DFT results

Compound	Space group	Case	Method	Remark	Result
ZnO	P63mc	wurtzite structure, in uniaxial strain normal to (10-10), lateral lattice held	HSE06 on r²SCAN geometries	not checked against measurements	ideal strength under uniaxial strain (estimated at the r2SCAN peak strain) 24.6 GPa
a-In-Ga-O (cation ratio In:Ga = 1:2)	-	O atom (bonded to 1 In and 2 Ga; 2.98 Å from the defect) at interstitial H (charge -1; as H on metal; nearest metals Ga at 1.6 Å, In at 2.1 Å, Ga at 2.8 Å, Ga at 2.8 Å and Ga at 2.8 Å)	r2SCAN	such values missed their lab check; a learned potential made the glass; usually not the lowest form at this charge	¹⁷O quadrupole coupling C_Q (eQV_zz/h) 5.51 MHz; quadrupolar asymmetry parameter η_Q 0.22
alpha-Al2O3	-	W_i defect, net magnetization 1 μB (q = +1), 0 μB (q = 0)	HISS	such values missed their lab check	photon energy of vertical emission on electron capture at charge +1, if radiative 1.25 eV; vertical electron photoionization energy of the defect in charge state 0 3.53 eV; vertical emission energy for radiative hole capture at charge state 0 5.92 eV; optical ionization energy (vertical) for hole detrapping from charge +1 8.19 eV
(CH3)3CNH2 adsorbed on Ru(0001) precovered with 2,3-dimethylbutadiene at 1.3 molecules per nm²	-	1.59 nm² cell, dmbd: 2,3-dimethylbutadiene	RPBE//rev-vdW-DF2	the same calculation in rev-vdW-DF2 missed its lab check on clean surfaces; the clean surface's cell may differ in width	ΔΔE_ads vs. clean surface (positive = weaker binding) 0.18 eV
SiO2(101) (α-cristobalite, 4.9 single silanols/nm²)	-	band of the bend of OH bonded to Si (mixed with the Si-O stretch of OH bonded to Si; motion of the slab's own bonds; the 2nd highest in wavenumber of 3 such; one mode per cell) at the reacting site before the step Hf-O-H* + HfCl4 → Hf-O-HfCl3* + HCl (earlier: HfCl4 binds at O-H and loses Cl as HCl, then H2O replaces the grafted group's Cl with OH, releasing HCl (three times)), slab model with a cell area of 1.6 nm²	r²SCAN+rVV10	-	contrib. of named motion to band 66 %
wurtzite AlN (0001) slab model (space group P63mc, 6 cation layers, no substrate)	-	2×2 cell, with 1 × (F⁻ added on the positive face and H⁺ added on the negative face) per 33 Å² cell, faces named by its polarization as cut	PBEsol on r²SCAN+rVV10 geometries	not checked against measurements; the film left that phase as it relaxed, and what it became depends on the search	surface excess energy per unit area relative to the parent crystal and gaseous HF at 0 K, averaged over both sides 1.661 J m⁻²; total energy referenced to the bulk P63mc wurtzite crystal and isolated HF molecules (T = 0 K) 288.0 meV per cation
diamond (C)	-	Zr_C defect, charge +1, spin 1/2, about Cs symmetry, nucleus: C with 4 C at 1.49 to 1.58 Å and 1 Zr at 2.54 Å, 1.49 Å from the atom with the most spin, mean of 2 alike	HSE06	-	isotropic HFCC for ¹³C -6.23 MHz; ¹³C anisotropic hyperfine parameter b (A∥ = a + 2b) 3.04 MHz; ∫(ρ↑ − ρ↓) dV over the atom's Voronoi cell 0.015 electrons; s contribution to the site's PAW-sphere spin magnetisation -0.001 electrons; p-orbital spin population in the atom's PAW sphere 0.006 electrons
Si2N2O	Cmc21	N on O's site next to O on N's site, charge +1, spin 1/2, about C1 symmetry, nucleus: N with 3 Si at 1.69 to 1.74 Å, 2.78 Å from the atom with the most spin	r²SCAN on HSE06 geometries	in a test radical the isotropic part was over 25% off the all-electron value	a_iso(¹⁴N) 1.89 MHz; nitrogen-14 anisotropic hyperfine parameter (A∥ − a)/2 2.35 MHz
amorphous 2:1:3 indium-gallium-zinc oxide	-	O atom (bonded to 1 In and 3 Zn at 1.95 to 2.39 Å), defect-free, melt-quenched sample 3	HSE06 on r²SCAN geometries	such values missed their lab check; a learned potential made the glass	¹⁷O quadrupole coupling C_Q (eQV_zz/h) -2.37 MHz
the aqueous cleavage of the Si-C bond of SiF3-CH2NH2 (a cluster model of a low-k film, as made or after a plasma) by HF2⁻	-	3 further explicit waters, etchant at 1 mol/L, associative path	LC-ωPBE-D3(BJ)/SMD//B3LYP-D4	this method missed its lab check; the change with temperature is unreliable	lg(k/s⁻¹) per bond from Eyring theory at 80 °C and c(etchant) = 1 mol/L -6.4
aqueous [Ba(NH3)(OH)(H2O)6]⁺	-	distorted dodecahedral, singlet	ωB97M-V/SMD//B3LYP-D4 with no outer waters	-	E(HOMO) -9.830 eV; LUMO energy (may be a diffuse state) 0.275 eV; implicit solvation energy -347.9 kJ/mol; total dipole moment (COM origin) 12.58 D
reaction Ru(Me-amd)2(CO)2* → Ru(Me-amd)2(CO)* + CO* on Al-terminated RuAl(100) precovered with 14.9 Al per nm²	-	1.61 nm² cell, Me-amd: N,N'-dimethylacetamidinate	r²SCAN+rVV10//rev-vdW-DF2	the same calculation in rev-vdW-DF2 missed its lab check on clean surfaces' barriers; the saddle has no imaginary mode on a rigid slab; the surface itself rearranges; the layer is metastable; an earlier saddle may be higher	transition-state energy relative to the gas-phase reactant -1.59 eV